Formula; System; Theory; Remark; Total electron-impact ionization cross section at 10 eV [Å²]; Total electron-impact ionization cross section at 12 eV [Å²]; Total electron-impact ionization cross section at 15 eV [Å²]; Total electron-impact ionization cross section at 20 eV [Å²]; Total electron-impact ionization cross section at 30 eV [Å²]; Total electron-impact ionization cross section at 50 eV [Å²]
gaseous InMe3(NMe3); name: trimethyl(trimethylamine)indium; binary-encounter-Bethe (BEB) theory on Hartree-Fock orbitals with an ωB97M-V threshold; not checked against measurements; 0.645; 1.54; 3.43; 8.50; 16.0; 22.4
gaseous SbH2Me; name: dihydrido(methyl)antimony; binary-encounter-Bethe (BEB) theory on Hartree-Fock orbitals with an ωB97M-V threshold; not checked against measurements; 0.204; 0.740; 2.02; 4.13; 6.81; 8.47